DFT results

formula & system & functional & remark & result \\
\hline
a free-standing (111) film of 8 cation layers cut from polar orthorhombic (Pca21) ZrO2 & polar axis c, with 1 × (F⁻ added on the positive face and O replaced by F on the negative face) per 46 Å² cell & r2SCAN+rVV10 & the same calculation in HSE06 missed its lab check; the k-mesh can miss a band edge & bulk-referenced ionization potential of the positively polarized surface 7.41 eV; bulk-referenced IP on the negative side of the polarization 7.12 eV \\
freestanding Hf0.5Zr0.5O2 membrane with (011) faces and 5 cation layers, derived from the monoclinic P21/c polymorph & Hf and Zr ordered on alternating planes, unpassivated & r2SCAN+rVV10 & the same calculation in HSE06 missed its lab check; the k-mesh can miss a band edge & bulk-referenced IP of the surface with the higher vacuum energy 6.74 eV; ionisation energy from the bulk band edge (face with the lower vacuum level) 6.35 eV \\
a free-standing (010) film of 8 cation layers cut from polar orthorhombic (Pmn21) HfO2 & indexed on a 3.4 × 5.1 × 3.8 Å cell, bare & HSE06 on r2SCAN+rVV10 geometries & this method missed its lab check; it may have no barrier to the lower form; only metastable; the k-mesh can miss a band edge & ionisation potential from the bulk valence band maximum averaged over the two faces 9.16 eV \\
free-standing fluorite-type CeO2 (Fm-3m) nanosheet with (110) faces and 8 cation layers & pristine surfaces, 2D lattice optimized, areas of the initial as-cut cell & one-shot HSE06 on r2SCAN+rVV10 orbitals and geometries & not checked against measurements; the k-mesh can miss a band edge & E_vac − E_VBM averaged over both surfaces 5.83 eV \\
(001)-cut slab of θ-Al2O3 (C2/m) with 4 cationic layers and vacuum on both sides & indices based on a 11.8 × 2.9 × 5.6 Å unit cell, bare surfaces & r2SCAN+rVV10 & not checked against measurements; it may have no barrier to the lower form; only metastable; the k-mesh can miss a band edge & E_vac − E_VBM averaged over both surfaces 7.76 eV; χ (mean of both faces) 3.20 eV; computed band-gap energy (counting any surface states) 4.6 eV \\
5-cation-layer free-standing (100) slab of α-PbO2-structured TiO2 (Pbcn) & indices based on a 4.5 × 5.5 × 4.9 Å unit cell, bare surfaces & HSE06 on r2SCAN+rVV10 geometries & this method missed its lab check; the k-mesh can miss a band edge & ionisation potential from the bulk valence band maximum averaged over the two faces 8.95 eV \\
a free-standing (100) film of 4 cation layers cut from body-centred tetragonal (P42/mnm) AlN & indexed on a 5.3 × 5.3 × 3.1 Å cell, bare & one-shot HSE06 on r2SCAN+rVV10 orbitals and geometries & this method missed its lab check; the k-mesh can miss a band edge & ionisation potential from the bulk valence band maximum averaged over the two faces 6.74 eV \\